| Formula | Theory | Remark | Result |
|---|---|---|---|
| InSb/In<sub>x</sub>Ga<sub>1−x</sub>Sb (x = 0.5625) interface, pseudomorphic on InSb(001) | HSE06+SOC | a layer has next to no gap | conduction band offset E<sub>c</sub>(second layer) − E<sub>c</sub>(first layer) -0.102 eV; valence band offset E<sub>v</sub>(first layer) − E<sub>v</sub>(second layer) -0.124 eV; calculated E<sub>g</sub>(first layer) 0.077 eV; calculated E<sub>g</sub>(second layer) -0.149 eV |
| GaSb(110) on an InGaAs<sub>2</sub>(100) [zincblende (110)] substrate, fit 3 | r²SCAN+rVV10 with HSE06 band edges | this method missed its lab check | valence band offset E<sub>v</sub>(film) − E<sub>v</sub>(substrate) 0.56 eV; conduction band offset E<sub>c</sub>(film) − E<sub>c</sub>(substrate) 0.61 eV |
| AgInS<sub>2</sub>(110) on a MgGeAs<sub>2</sub>(110) substrate | r²SCAN+rVV10 with dielectric-dependent hybrid r²SCAN band edges | not checked against measurements | valence band offset E<sub>v</sub>(film) − E<sub>v</sub>(substrate) -0.72 eV; conduction band offset E<sub>c</sub>(film) − E<sub>c</sub>(substrate) -0.65 eV |
| SiGe channel with an amorphous Si<sub>0.8</sub>Mg<sub>0.2</sub>O<sub>1.8</sub> dielectric | dielectric-dependent PBE0 | a learned potential made the glass; this method failed its lab check | calculated insulator band gap 8.707 eV |
| LaSi<sub>2</sub>/InGaAs<sub>2</sub>(001) Schottky junction | r²SCAN with HSE06 band edges | this method failed a lab check: a barrier's change between two contacts on one III–V crystal; this method failed a lab check: a barrier's change between two nitrides or other such compounds on Si or Ge | electron Schottky barrier -0.13 eV; hole Schottky barrier 0.65 eV |
| P-3m1 HfTe2(0001) on P63/mmc WSe2(0001) | r²SCAN+rVV10 | - | shortest film–substrate distance 3.71 Å; interface dipole potential 0.05 eV |
| ML SnS<sub>2</sub>/Cu(100) interface | r²SCAN+rVV10 with HSE06 band edges | the sheet didn't stay whole; this method failed a lab check: a barrier's change between two contacts, against spectra | electron Schottky barrier 0.757 eV; hole Schottky barrier 1.707 eV |
| Y<sub>3</sub>Si<sub>5</sub>(0001) contact on Si(111) | r²SCAN | an idealized interface; this method failed its lab check | Schottky barrier height for electrons 0.10 eV; p-type Schottky barrier height 0.68 eV |